When the (101) surface of CaCo2As2 (I4/mmm) (3.7 Å film) is calculated with PBE, the density of states within about 0.2 eV of the Fermi energy is 0.758 states/eV per atom, the spin polarization near EF is -7.91 % and the maximum local spin moment is 0.068 μ_B.

When a (11-20)-oriented PtSeTe surface (P3m1) (7.8 Å film) is calculated with PBE, the density of states within about 0.2 eV of the Fermi energy is 0.677 states/eV per atom.

We ran r2SCAN on a (001)-oriented ordered PdTe0.5S1.5 surface (P21) (6.2 Å film) (remark: doubtful: the cells may differ in a second way, such as a distortion that only some of them made, so their differences needn't come from the stated change) and found that its density of states within about 0.2 eV of the Fermi energy is 0.161 states/eV per atom.

We ran r2SCAN on the (010) surface of AgCu4Al5 (Cm) (6.1 Å film) and found that its density of states within about 0.2 eV of the Fermi energy is 0.293 states/eV per atom.

When a (100)-oriented ZrCuSiAs surface (P4/nmm) (5.5 Å film) is calculated with PBE, the density of states within about 0.2 eV of the Fermi energy is 0.618 states/eV per atom.

We ran LDA on an isolated sheet of ordered Nb0.5Ta0.5O2 (Cm) (1 layer) and found that its density of states within about 0.2 eV of the Fermi energy is 0.515 states/eV per atom.

When a (111)-oriented alpha-elemental chromium surface (4.1 Å film) is calculated with r2SCAN, the density of states within about 0.2 eV of the Fermi energy is 0.733 states/eV per atom.

When the (11-20) surface of LaNi2Si (R-3m) (6.0 Å film) is calculated with r2SCAN, the density of states within about 0.2 eV of the Fermi energy is 0.989 states/eV per atom.

When a (110)-oriented LiCdPtSn surface (F-43m) (9.2 Å film) is calculated with r2SCAN, the density of states within about 0.2 eV of the Fermi energy is 0.305 states/eV per atom.

We ran LDA (VWN) on a (101) film of MoCo (about 8 Å thick ({111} on the underlying cubic axes)) and found that its density of states within about 0.2 eV of the Fermi energy is 1.271 states/eV per atom.

We ran LDA on B2 IrAl (Pm-3m) (remark: doubtful) and found that its density of states within about 0.2 eV of the Fermi energy is 0.254 states/eV per atom.

We ran PBEsol on the (110) surface of RuCoSi2 (P4/mmm) (4.1 Å film) and found that its density of states within about 0.2 eV of the Fermi energy is 0.744 states/eV per atom.

When a (100)-oriented BaCa5 surface (C2/m) (9.8 Å film) is calculated with r2SCAN, the density of states within about 0.2 eV of the Fermi energy is 1.540 states/eV per atom.

When a (100)-oriented Nb2CN surface (Imm2) (4.5 Å film) is calculated with PBEsol, the density of states within about 0.2 eV of the Fermi energy is 0.727 states/eV per atom.

When CSi3 (P3m1) is calculated with PBEsol, the density of states within about 0.2 eV of the Fermi energy is 0.246 states/eV per atom and the Fermi-surface average of vF is 5.515 10⁵ m/s.

We ran RPBE on a (110)-oriented CsCl-type SiRu surface (8.2 Å film) and found that its density of states within about 0.2 eV of the Fermi energy is 0.434 states/eV per atom.

We ran r2SCAN on a (0001)-oriented ordered Sn0.5Ge0.5 surface (R-3m) (21.5 Å film, hydrogen-capped) and found that its density of states within about 0.2 eV of the Fermi energy is 0.021 states/eV per atom.

When a (100)-oriented WGeSi surface (I4mm) (6.5 Å film) is calculated with PBE, the density of states within about 0.2 eV of the Fermi energy is 0.738 states/eV per atom.

When LaGa2 (Imma) is calculated with r2SCAN, the density of states within about 0.2 eV of the Fermi energy is 0.571 states/eV per atom.

When CdSnSeTe (R3m) is calculated with LDA, the density of states within about 0.2 eV of the Fermi energy is 0.200 states/eV per atom and the Fermi-surface average of vF is 5.455 10⁵ m/s.

When NbWMoSi6 (Fmm2) is calculated with PBEsol, the density of states within about 0.2 eV of the Fermi energy is 0.284 states/eV per atom.

We ran PBE on the (110) surface of Sc2PtZn (Fm-3m) (4.6 Å film) and found that its density of states within about 0.2 eV of the Fermi energy is 1.112 states/eV per atom.

We ran LDA on PdNiSeTe (P3m1) and found that its density of states within about 0.2 eV of the Fermi energy is 0.597 states/eV per atom and its Fermi-surface average of vF is 4.309 10⁵ m/s.

When L11 NiCu (R-3m) is calculated with optB88-vdW, the density of states within about 0.2 eV of the Fermi energy is 0.883 states/eV per atom and the Fermi-surface average of vF is 3.415 10⁵ m/s.

When the (010) surface of ScNb2VB4 (Amm2) (5.0 Å film) is calculated with RPBE, the density of states within about 0.2 eV of the Fermi energy is 0.809 states/eV per atom.

We ran r2SCAN on a (100)-oriented TiCd surface (P4/nmm) (5.7 Å film) and found that its density of states within about 0.2 eV of the Fermi energy is 1.046 states/eV per atom.

We ran PBE on Li2GaPTe (P4/mmm) and found that its density of states within about 0.2 eV of the Fermi energy is 0.251 states/eV per atom.

When the (010) surface of TaNb (Cmmm) (9.3 Å film) is calculated with PBEsol, the density of states within about 0.2 eV of the Fermi energy is 1.330 states/eV per atom.

When TaP4 (C2/c) is calculated with PBE, the density of states within about 0.2 eV of the Fermi energy is 0.376 states/eV per atom.

When the (11-20) surface of MgPb3 (P-6m2) (5.3 Å film) is calculated with optB88-vdW (remark: doubtful), the density of states within about 0.2 eV of the Fermi energy is 0.493 states/eV per atom.

When a film with its surfaces parallel to the (110) planes of MgRh (about 11 Å thick, with Ir for the outermost Rh) is calculated with PBE, the density of states within about 0.2 eV of the Fermi energy is 0.952 states/eV per atom.

We ran PBEsol on Ti3CN2 (P-3m1) and found that its density of states within about 0.2 eV of the Fermi energy is 0.369 states/eV per atom.